At the RPBE//rev-vdW-DF2 level, SiF$_{3}$CH$_{3}$(ads) → SiF$_{2}$CH$_{3}$(ads) + F(ads) on Si-terminated PtSi(011) (axes b < a < c) shows an energy of the transition state relative to the gas-phase reactant of 1.30 eV. According to RPBE on rescaled PBEsol geometries, the (320) surface of Mo [Im-3m] (unreconstructed, vicinal to (110)) (remark: not checked against measurements) has a surface energy of 2.86 J/m². Measurements on Mo (bcc, Im-3m) find a mean surface energy of 2.2 J/m². At the ωB97X-D3(BJ) level, gaseous TeI2⁻ (doublet, anion of: tellurium diiodide) shows a harmonic wavenumber (mode 1 of 3 in ascending order) of 39 cm-1, a harmonic wavenumber (mode 2 of 3 in ascending order) of 137 cm-1 and a harmonic wavenumber (mode 3 of 3 in ascending order) of 141 cm-1. At the PBEsol on r2SCAN geometries level, Te_As at the (111) intrinsic stacking fault in aluminum arsenide (AlAs) [F-43m] (in the q = +1 charge state) (remark: not checked against measurements) shows a segregation energy (on the site nearest the fault plane, negative if bound, from the side of the polar fault on which the guest's energy is lower) of 0.017 eV and a segregation energy (on the lowest site near the fault, negative if bound, from the side of the polar fault on which the guest's energy is lower) of -0.005 eV. According to r²SCAN, an In atom (bonded to 5 O; 3.82 Å from the defect) at an O vacancy (charge +2; the missing O was bonded to 3 In; nearest metals In at 1.9 Å, In at 2.2 Å, In at 2.6 Å, In at 3.5 Å and In at 3.7 Å) in amorphous 10:1:1 indium-gallium-zinc oxide (remark: such values missed their lab check, which had only other elements; a learned potential made the glass; the structure isn't a minimum in HSE06; includes a lasting rearrangement of the glass) has a quadrupole coupling C_Q of ¹¹⁵In of -218 MHz and a field-gradient asymmetry η of 0.72. At the LDA on r2SCAN+rVV10 geometries level, an unsupported (101) nanosheet comprising 8 cationic layers of orthorhombic Pca21-Hf$_{0.5}$Zr$_{0.5}$O$_{2}$ (polar axis along [001], Hf and Zr ordered in alternate layers, 1×2 supercell, F⁻ adsorbates (positive face) paired with substitutional F_O (negative face), 3 of each per 74 Å²) (remark: not checked against measurements; includes the effect of the field from its faces' net charge) shows an excess energy per surface area (mean of both faces, relative to the crystal and free HF and H2O at 0 K) of 0.980 J/m², an energy relative to the bulk monoclinic (P21/c) phase and free HF and H2O at 0 K of 324.7 meV per cation and an energy change from the bare film (per pair of charges put on the faces, taking up HF and giving off H2O, negative if favorable) of -3.294 eV. At the ωB97M-V//r2SCAN+rVV10 level, the reaction N-H* + MoO2(acac)2 → N-MoO2(acac)* + Hacac (MoO2(acac)2 = bis(acetylacetonato)dioxomolybdenum) on amorphous Si3N4 with 4.3 NH2 and 4.3 NH per nm² (2.33 nm² cell) (remark: r2SCAN+rVV10 missed its lab check on barriers; a lower path may exist; its edge-sharing tetrahedra may be unusually reactive; one patch of a glass that a learned potential made; the slab has a lower form) shows a transition-state energy (relative to the separated reactants) of -0.49 eV. At the ωB97M-V/SMD//B3LYP-D4 level, the transition state in the aqueous oxidation of the Ge-H bond of GeH(SiH3)(OH)-H (a cluster model of SiGe) by peracetic acid (3 further explicit waters, etchant at 1 mol/L, one-step oxidation; at this point: Ge-O forms, H-O forms, Ge-H breaks and O-O breaks) (remark: probably too high, as this functional overestimates saddles with a long O-O bond) shows a Ge-H Wiberg bond order (bond to the leaving group) of 0.65, an intrinsic atomic orbital charge on the central Ge of 0.70 e, an intrinsic atomic orbital charge on the leaving H of -0.01 e and a Ge-O Wiberg bond order (forming bond) of 0.10. According to dielectric-dependent range-separated hybrid r2SCAN, substitutional Re on the Mo site in freestanding 2H-MoS$_{2}$ monolayer (remark: depends on the cell's size; such values missed their lab check) has a transition level above valence band (+1/0) of 1.84 eV, a transition level below conduction band (+1/0) of 0.91 eV and a transition level relative to the vacuum level (+1/0) of -4.82 eV. According to r²SCAN, tetragonal (P42/nmc) ZrO2 with Ta on 3.12% of the cation sites and N on 1.56% of the anion sites (stress-free, one quasi-random Zr31TaO63N cell) (remark: the same calculation in r2SCAN+rVV10 missed its lab check) has an energy relative to the polar Pca21 phase of 31.2 meV per formula unit. At the r2SCAN-D4//PBE0-D3(BJ) level, the gas-phase reaction GeCl3(OiPr) → GeHCl3 + Me2CO (remark: not checked against measurements) shows an activation enthalpy at 298 K (one step) of 229.3 kJ/mol. At the DD-r2SCAN level, Au on a lattice site next to a H interstitial (Au$_{\mathrm{Si}}$–H$_{\mathrm{i}}$) in Si (spin-polarized, total moment 1 μB at charge state +1 and 2 μB at charge state 0) (remark: the spin is unsure) shows a mass-weighted displacement ΔQ between the charge states (+1/0) of 1.24 amu^½ Å and a largest displacement of an atom between the charge states (+1/0) of 0.07 Å. At the LAK level, the La-Ir-In compound LaIrIn$_{2}$ [Cmcm] (r2SCAN-optimized geometry with lattice parameters a < c < b) shows a ballistic conductance per area (across the (001) plane) of 0.425 ×10¹⁵ S/m², a ballistic conductance per area (across the (100) plane) of 0.386 ×10¹⁵ S/m², a ballistic conductance per area (across the (010) plane) of 0.364 ×10¹⁵ S/m², a ballistic conductance per area (across the (110) plane) of 0.392 ×10¹⁵ S/m², a ballistic conductance per area (across the (101) plane) of 0.407 ×10¹⁵ S/m² and a ballistic conductance per area (across the (011) plane) of 0.427 ×10¹⁵ S/m². According to rev-vdW-DF2//r2SCAN+rVV10, the reaction [C4H4S]* + Ru(tmm)(CO)3 → [C4H4S]Ru(tmm)(CO)2* + CO (Ru(tmm)(CO)3 = tricarbonyl(trimethylenemethane)ruthenium) at a full inhibitor layer of thiophene (bound by thiophene → C4H4S*; 2.5 per nm²) on Ru (0001), bare (simulation cell cross-section 1.57 nm²) (remark: not checked against measurements) has a reaction energy (from the separated reactants to the adsorbed products) of -1.35 eV. According to HSE06 on r2SCAN+rVV10 geometries, an unsupported (001) nanosheet comprising 8 cationic layers of orthorhombic Pca21-HfO$_{2}$ (P along c, adsorption of 1 OH⁻ on the P+ surface and 1 H⁺ on the P− surface per 26 Å²) (remark: not checked against measurements; sensitive to the arrangement of H; the k-mesh can miss a band edge) has an electron affinity (from the bulk band edge, polarization's positive face) of 1.58 eV and an electron affinity (from the bulk band edge, polarization's negative face) of 1.17 eV. At the r²SCAN level, an O atom (bonded to 4 In; 3.23 Å from the defect) at interstitial H (charge -1; as a hydroxyl; nearest metals In at 2.4 Å, Zn at 2.5 Å, In at 2.5 Å, In at 2.8 Å and In at 2.9 Å) in amorphous 4:1:1 indium-gallium-zinc oxide (remark: not checked against measurements; a learned potential made the glass; metals trap two of the electrons, and in HSE06 such forms are almost never as stable as charge +1; includes a lasting rearrangement of the glass; without the cell's charged background, about 0.2 eV higher per unit of positive charge; with the core hole its sign may differ) shows an initial-state O 1s binding-energy shift (relative to its element's mean in the defect-free film) of -0.23 eV and an initial-state O 1s binding-energy shift (relative to the same atom without the defect) of -0.31 eV. At the rev-vdW-DF2 level, an ordered monolayer of the alkyne C14H26 (R-C≡CH → RCC* + ½ H2, R = dodecyl) on bare (0001)-oriented cobalt surface (4.76 molecules/nm², 1 per cell) (remark: not checked against measurements; uncertain by about 0.2 μB) shows a change in the ferromagnetic slab's spin moment on coating of -1.4 μB per molecule. According to r2SCAN ΔSCF on HSE06 geometries, an O atom (bonded to 1 Si at 1.53 Å; 0.0 Å from the defect's centre; 5.5 Å into the amorphous SiO2 from the interface) at an O dangling bond (backed by one Si) (charge -1; 5.5 Å into the amorphous SiO2 from the interface) in a stack of SiO2 on Si(001) under 1.5% biaxial tension (remark: atoms' shifts narrowly missed their lab check; one small model of the interface) has a core-level O 1s binding-energy shift (relative to the same atom without the defect) of -5.09 eV. At the harmonic transition-state theory on rev-vdW-DF2 level, SiCl$_{2}$F$_{2}$* → SiClF$_{2}$* + Cl* on the Si/Ti-terminated C54-TiSi$_{2}$(131) surface (lattice parameters a < b < c) (remark: this method missed its lab check on barriers) shows a log10 of the forward rate constant in s⁻¹ (200 °C) of 11.0, a log10 of the forward rate constant in s⁻¹ (300 °C) of 11.3, a log10 of the forward rate constant in s⁻¹ (400 °C) of 11.4, a log10 of the backward rate constant in s⁻¹ (300 °C, per site at unit coverages) of -8.9 and a log10 of the reaction probability per collision from the gas (300 °C) of -0.2. At the HSE06 on r2SCAN geometries level, an In atom (bonded to 5 O; 3.86 Å from the defect) at interstitial H (charge +1; as a hydroxyl; nearest metals In at 2.6 Å, Zn at 2.6 Å, In at 2.7 Å, In at 3.1 Å and In at 3.2 Å) in amorphous InZnO_x (In/Zn = 2/1) (remark: such values missed their lab check, which had only other elements; a learned potential made the glass; includes a lasting rearrangement of the glass) shows a quadrupole coupling C_Q of ¹¹⁵In of 411 MHz. At the HSE06 on r2SCAN geometries level, a Ga atom (bonded to 4 O at 1.81 to 1.85 Å) in amorphous GaZnO_x (Ga/Zn = 5/1) (no defects, quench #2) (remark: such values missed their lab check; a learned potential made the glass) shows a quadrupole coupling C_Q of ⁷¹Ga of 12.4 MHz. According to GGA-PBEsol, V_O in the a-Al$_{2}$O$_{3}$/W(110) stack (two W(110) electrodes, O excess of 6.2 nm⁻²) (1.4 Å from the outermost atomic plane of the electrode at interface 2, coordinated by 1 Al and 3 W, 8.8×10¹³ cm⁻²) (remark: one site in one model) has a number of Bader electrons that the electrode gains from the defect of 1.02. At the ωB97X-D3(BJ) level, the transition state of the gas-phase reaction CH3C(O)OH + Si(OH)(OSiH3)3 → H2O + Si(OSiH3)3(OC(O)(CH3)) (singlet path; second reactant: a molecular model of a lone silanol; surface modeled: silica) shows a Si-O distance (forming bond) of 1.82 Å and a Si-O Mayer bond order (forming bond) of 0.76. According to ωB97M-V/SMD//B3LYP-D4, the first transition state in the aqueous cleavage of the Si-O bond of Si(OSi(OH)3)2F-OSi(OH)3 (a cluster model of SiO2) by HF with H3O⁺ (3 further explicit waters, etchant at 1 mol/L, its parts already together, associative path; at this point: Si-F forms and H transfer) has a Si-O Wiberg bond order (bond to the leaving group) of 0.72, an intrinsic atomic orbital charge on the central Si of 2.00 e, an intrinsic atomic orbital charge on the leaving O of -1.01 e and a Si-F Wiberg bond order (forming bond) of 0.21. At the harmonic transition-state theory on rev-vdW-DF2 level, the dissociation step Zn(C$_{2}$H$_{5}$)(a) → Zn(a) + C$_{2}$H$_{5}$(a) on copper (111) (remark: this method missed its lab check on barriers) shows a log10 of the forward rate constant in s⁻¹ (200 °C) of 2.2, a log10 of the forward rate constant in s⁻¹ (300 °C) of 3.9, a log10 of the forward rate constant in s⁻¹ (400 °C) of 5.1 and a log10 of the backward rate constant in s⁻¹ (300 °C, per site at unit coverages) of 9.1. According to HSE06 on r2SCAN geometries, an H atom (neighbours Ga at 1.62 Å (which has 4 O), Ga at 2.13 Å (3 O); nearest O at 2.60 and 2.74 Å) at an O vacancy holding one H (charge 0; as H on metal; the missing O was bonded to 3 Ga; nearest metals Ga at 1.8 Å, Ga at 2.0 Å, Ga at 2.2 Å, Ga at 3.2 Å and Ga at 3.3 Å) in amorphous form of Ga$_{2}$O$_{3}$ (remark: a learned potential made the glass; this form is never the stable one in HSE06) has a net s spin on the atom (in its PAW sphere) of 0.008 electrons. At the r2SCAN+rVV10 level, CHF$_{3}$ adsorbed on the clean α-Al$_{2}$O$_{3}$(0001) surface (not dissociated, surface concentration 0.73E14 cm-2) shows a deformation energy of the surface of 0.18 eV, a deformation energy of the adsorbate of 0.21 eV, an interaction energy of the deformed adsorbate and surface of -1.23 eV, a nonlocal dispersion term of the adsorption energy of -0.19 eV, a zero-point energy change on adsorption of 0.02 eV and a highest harmonic wavenumber of the adsorbate of 3094 cm-1. According to r2SCAN+rVV10, Sr-doped m-ZrO$_{2}$ (P21/c), 3.12 cat% Sr, with 1.56% compensating O vacancies (σ = 0, single SQS configuration, Zr$_{31}$SrO$_{63}$) has a mean Born effective charge of Sr of 2.68 e, a mean Born effective charge of Zr of 5.27 e and a mean Born effective charge of O of -2.64 e. According to optB88-vdW//rev-vdW-DF2, an adlayer of hfac on Ir(111) (1.61 nm² cell, hfac: hexafluoroacetylacetonate) (remark: not checked against measurements; lies above a mixture of thinner and denser layers in rev-vdW-DF2) has a mean formation energy per adsorbate (1.2 per nm², against H2O(g), CH4(g), HF(g) and H2(g)) of 8.22 eV. According to HSE06 (partly with r2SCAN force constants) + T-matrix and Boltzmann transport, a Sb dopant on an In site (Sb$_{\mathrm{In}}$) in indium phosphide (InP) (charge state +1, 1 unpaired electron, free-carrier scattering neglected, defect concentration 1 × 10²⁰ cm⁻³) (remark: the same calculation in r2SCAN missed its lab check on dopants that give free carriers; the defect's scattering is probably a little low; leaves out scattering by the defect's spin or reorientation; from a small supercell, whose images affect the defect strongly) has a lattice thermal conductivity at 300 K (with only the defect's force-constant change) of 22.2 W/(m K). According to PBE0-D3(BJ)/SMD//B3LYP-D4, H$_{2}$O$_{2}$-induced Ge–Si bond oxidation with F⁻ participation in aqueous medium for a cluster mimicking SiGe (GeH$_{2}$(SiH$_{3}$)-SiH$_{3}$) (nonconcerted oxidation, 3 additional explicit H₂O, 1 M preformed etchant complex) (remark: this method missed its lab check) has a Gibbs energy of the reactant complex relative to the separated reactants (25 °C) of 23.7 kJ/mol, a Gibbs energy of the first transition state relative to the separated reactants (Si-F forms, 25 °C) of 46.3 kJ/mol, a Gibbs energy of the first intermediate relative to the separated reactants (with the bond whole, 25 °C) of 41.6 kJ/mol, a Gibbs energy of the second transition state relative to the separated reactants (Ge-Si breaks, 25 °C) of 60.1 kJ/mol, a Gibbs energy of the second intermediate relative to the separated reactants (with the bond broken and nothing in its place, 25 °C) of 55.2 kJ/mol and a Gibbs energy of the third intermediate relative to the separated reactants (with the bond broken and nothing in its place, 25 °C) of 53.7 kJ/mol. At the r2SCAN+rVV10 level, monoclinic ZrO$_{2}$, space group P21/c, with Ti substituted on 6.25% of the cation sublattice (in-plane cell vectors of the polar phase's (001) plane scaled by +2% biaxial strain, own orientation of lowest energy, one special quasi-random Zr$_{30}$Ti$_{2}$O$_{64}$ cell) (remark: not checked against measurements) shows an energy relative to the polar Pca21 film of -62.1 meV per formula unit.